Simulation summary

Formula, Symmetry, Theory, ⟨V_Bader⟩(Y) [Å³], ⟨V_Bader⟩(Ru) [Å³], ⟨V_Bader⟩(In) [Å³]
Y2Ru2In, P4/mbm, r²SCAN, 15.8, 24.8, 25.0